Within vdW-DF-cx, neutral vanadium on the Nb site in Ga2V2Nb (space group P4/mbm) (relative to the pure elements, supercell of 30 atoms) (remark: doubtful: it includes the strain energy of another functional's geometry) is found to have an E_f of 0.4 eV.
The V_{Au} (q = 0) defect (8-fold site) in Au3PtSc4 (space group Pmmm) (relative to the pure elements, supercell of 32 atoms) was studied in GGA-PBEsol, where its E_f equals 1.9 eV.
A neutral Hg vacancy (site 4 of 7) in Hg7Se3Te4 (space group Cm) (42-atom cell, from the pure elements) was studied in r²SCAN+SOC (remark: doubtful: it includes the strain energy of another functional's geometry), where its E_f equals 1.5 eV.
The V_{O} (q = 0) defect (next to 1 Mn, 1 Sb and 1 Sn) in Sn2MnSbO8 (space group Cmmm) (relative to the pure elements, supercell of 24 atoms) was studied in SCAN (remark: doubtful: it includes the strain energy of another functional's geometry), where its E_f equals 3.7 eV.
The V_{Mg} (q = 0) defect (next to 1 Ga, 10 Mg and 1 Sn) in SnGaMg14 (space group P-6m2) (relative to the pure elements, supercell of 32 atoms) was studied in GGA-PBEsol, where its E_f equals 0.7 eV.
The V_{As} (q = 0) defect in ordered Ba2AuAs0.5P0.5 (space group P2/m) (relative to the pure elements, supercell of 32 atoms) was studied in r²SCAN, where its E_f equals 2.8 eV.
Within GGA-PBEsol, the V_{Ge} (q = 0) defect in AlLaGeO5 (space group C2/c) (relative to the pure elements, supercell of 48 atoms) is found to have an E_f of 7.1 eV.
A neutral B-on-Ga antisite (3-fold site) in GaB3N2P2 (space group Cm) (32-atom cell, from the pure elements) was studied in rev-vdW-DF2 (remark: doubtful: it includes the strain energy of another functional's geometry), where its E_f equals -0.4 eV.
The Sb_{Ag} (q = 0) defect in Ag2V3SbS6 (space group P-62m) (relative to the pure elements, supercell of 36 atoms) was studied in GGA-PBEsol, where its E_f equals -0.4 eV.
Within GGA-PBEsol, the Ga_{i} (q = 0) defect in Ga5AuTe8 (space group C2) (relative to the pure elements, supercell of 56 atoms) (remark: doubtful) is found to have an E_f of 1.0 eV.
A neutral Se vacancy in Sr3SeTe2 (space group P-3m1) (24-atom cell, from the pure elements) was studied in MACE-MPA-0 (machine-learned potential), where its E_f equals 4.7 eV.
Within HSE, the In_{i} (q = 0) defect in InLa4Te3 (space group I4/mmm) (relative to the pure elements, supercell of 32 atoms) (remark: doubtful: it includes the strain energy of another functional's geometry) is found to have an E_f of 2.8 eV.